Simulation summary

Compound; Space group; System; Theory; Result
CoNi2Cu2; P4/nmm; -; PBEsol+DMFT at 600 K with a fixed double counting, paramagnetic; "DMFT-calculated electronic gap of the paramagnet 0.0 eV; DMFT mass enhancement 2.22; γ_DMFT per f.u. 62.5 mJ/(mol K²); largest equal-time local moment ⟨m_z²⟩^(1/2) from dynamical mean-field theory (DMFT) 1.67 Bohr magnetons; largest long-time local moment (z component, paramagnetic DMFT) 1.06 Bohr magnetons"
trigonal Li5Hf3Ti4Te14; P-3m1; double counting: fixed, bands: r2scan, kelvin: 600; r²SCAN+DMFT at 600 K with a fixed double counting, paramagnetic; "DMFT-calculated electronic gap of the paramagnet 0.0 eV; largest long-time local moment (z component, paramagnetic DMFT) 0.74 Bohr magnetons; largest equal-time local moment ⟨m_z²⟩^(1/2) from dynamical mean-field theory (DMFT) 1.66 Bohr magnetons"
orthorhombic NbNiC; Pmma; double counting: fixed, bands: pbesol, kelvin: 600; PBEsol+DMFT at 600 K with a fixed double counting, paramagnetic; "DMFT-calculated electronic gap of the paramagnet 0.0 eV; DMFT mass enhancement 1.81; γ_DMFT per f.u. 8.0 mJ/(mol K²); largest long-time local moment (z component, paramagnetic DMFT) 0.35 Bohr magnetons; largest equal-time local moment ⟨m_z²⟩^(1/2) from dynamical mean-field theory (DMFT) 1.67 Bohr magnetons"
orthorhombic MoMn2C; Cmcm; double counting: fixed, bands: pbesol, kelvin: 600; PBEsol+DMFT at 600 K with a fixed double counting, paramagnetic; "DMFT-calculated electronic gap of the paramagnet 0.0 eV; DMFT mass enhancement 2.20; γ_DMFT per f.u. 30.3 mJ/(mol K²); largest long-time local moment (z component, paramagnetic DMFT) 1.04 Bohr magnetons; largest equal-time local moment ⟨m_z²⟩^(1/2) from dynamical mean-field theory (DMFT) 2.26 Bohr magnetons"